1. TiTaSi4 (F222, no. 22), neutral Ti vacancy, 36-atom cell, chemical potentials of the pure elements: DFT-r2SCAN defect formation energy 4.01 eV
2. HfSiO4 (Cmmm, no. 65), neutral Si vacancy, 24-atom cell, chemical potentials of the pure elements: DFT-PBEsol defect formation energy 12.56 eV
3. K2MoO4 (Fd-3m, no. 227), neutral Mo vacancy, 28-atom cell, chemical potentials of the pure elements: DFT-PBEsol defect formation energy 16.79 eV
4. GeSi2 (Cm), neutral Si-on-Ge antisite (site 3 of 3), 36-atom cell, Ge-rich: MACE-MPA-0 (machine-learned potential) defect formation energy -0.05 eV